Calculated properties

[transition-state theory on HSE06-D3(BJ)//r2SCAN+rVV10 with a CCSD(T) cluster correction] low-quartz SiO2 (0001) surface covered with geminal silanols at 9.7 OH groups per nm², etch step (*O)2SiF2 + FNO(g) → (*O)SiF3 + *ONO (FNO breaking the Si-O back bond), A_cell = 1.44 nm² (remark: r2SCAN+rVV10 missed its lab check on barriers; a lower path may exist): log10 of the rate of crossing the barrier in s⁻¹ (from the gas at 1 Torr, per free site, 25 °C) = -12.8, log10 of the rate of crossing the barrier in s⁻¹ (from the gas at 1 Torr, per free site, 250 °C) = -7.2, log10 of the rate of crossing the barrier in s⁻¹ (from the gas at 1 Torr, per free site, 600 °C) = -4.0, log10 of the rate constant of crossing the barrier in s⁻¹ (from the adsorbed state, 25 °C) = -7.1, log10 of the rate constant of crossing the barrier in s⁻¹ (from the adsorbed state, 250 °C) = 0.6, log10 of the rate constant of crossing the barrier in s⁻¹ (from the adsorbed state, 600 °C) = 4.7
[transition-state theory on rev-vdW-DF2//r2SCAN+rVV10] Si(100)-(2×1):H with one H on each dimer atom, etch step (*Si)2(*SiH)SiF + HF(g) → (*Si)(*SiH)SiF2 + *SiH (HF breaking the Si-Si back bond), 1.18 nm² slab cell (remark: r2SCAN+rVV10 missed its lab check on barriers): log10 of the rate of crossing the barrier in s⁻¹ (from the gas at 1 Torr, per free site, 25 °C) = -15.3, log10 of the rate of crossing the barrier in s⁻¹ (from the gas at 1 Torr, per free site, 250 °C) = -7.4, log10 of the rate of crossing the barrier in s⁻¹ (from the gas at 1 Torr, per free site, 600 °C) = -3.1, log10 of the rate constant of crossing the barrier in s⁻¹ (from the adsorbed state, 25 °C) = -10.8, log10 of the rate constant of crossing the barrier in s⁻¹ (from the adsorbed state, 250 °C) = -0.9, log10 of the rate constant of crossing the barrier in s⁻¹ (from the adsorbed state, 600 °C) = 4.4
[transition-state theory on HSE06-D3(BJ)//r2SCAN+rVV10] clean Si(001)-2×1, with one Ge atom in the nearest like top site that isn't bonded to the site, reaction AsH3(g) → AsH2* + H* (dissociative adsorption) at the two atoms of one dimer (bare Si and bare Si), 2.36 nm² cell (remark: r2SCAN+rVV10 missed its lab check on barriers): log10 of the rate of crossing the barrier in s⁻¹ (from the gas at 1 Torr, per free site, 1000 °C) = 4.5, log10 of the rate constant of crossing the barrier in s⁻¹ (from the adsorbed state, 400 °C) = 8.3, log10 of the rate constant of crossing the barrier in s⁻¹ (from the adsorbed state, 600 °C) = 9.3, log10 of the rate constant of crossing the barrier in s⁻¹ (from the adsorbed state, 800 °C) = 9.9, log10 of the rate constant of crossing the barrier in s⁻¹ (from the adsorbed state, 1000 °C) = 10.4
[transition-state theory on ωB97M-V//r2SCAN+rVV10 with a CCSD(T) cluster correction] Ge(111) surface with H termination, reaction SiHCl3(g) + H* → SiHCl2* + HCl(g) (exchange with a surface group; the two bonds swap partners) at a surface Ge atom, in-plane supercell area 1.25 nm² (remark: not checked against measurements): log10 of the rate of crossing the barrier in s⁻¹ (from the gas at 1 Torr, per free site, 300 °C) = -15.6, log10 of the rate of crossing the barrier in s⁻¹ (from the gas at 1 Torr, per free site, 400 °C) = -13.0, log10 of the rate of crossing the barrier in s⁻¹ (from the gas at 1 Torr, per free site, 500 °C) = -11.0, log10 of the rate constant of crossing the barrier in s⁻¹ (from the adsorbed state, 300 °C) = -6.9, log10 of the rate constant of crossing the barrier in s⁻¹ (from the adsorbed state, 400 °C) = -4.0, log10 of the rate constant of crossing the barrier in s⁻¹ (from the adsorbed state, 500 °C) = -1.8
[transition-state theory on RPBE//r2SCAN+rVV10] adsorbate-free NiAl(110), etch step NF3(g) → F (on 1 Al) + 2 F (each on 2 Al) + N (on 2 Al and 2 Ni) (NF3 breaking its N-F bond), 0.92 nm² slab cell (remark: not checked against measurements): log10 of the rate of crossing the barrier in s⁻¹ (from the gas at 1 Torr, per free site, 25 °C) = -10.5, log10 of the rate of crossing the barrier in s⁻¹ (from the gas at 1 Torr, per free site, 250 °C) = -5.1, log10 of the rate of crossing the barrier in s⁻¹ (from the gas at 1 Torr, per free site, 600 °C) = -2.0
[transition-state theory on r2SCAN+rVV10] H-covered Si(001)-2×1, with one P atom just under the site, reaction SiCl2(g) + H* → SiHCl2* (insertion in a surface bond) at a surface Si atom, 2.36 nm² cell (remark: not checked against measurements; a barrierless path may exist; its electronic state is in doubt; other bonds change too): log10 of the rate of crossing the barrier in s⁻¹ (from the gas at 1 Torr, per free site, 600 °C) = 4.3, log10 of the rate of crossing the barrier in s⁻¹ (from the gas at 1 Torr, per free site, 800 °C) = 3.9, log10 of the rate of crossing the barrier in s⁻¹ (from the gas at 1 Torr, per free site, 1000 °C) = 3.7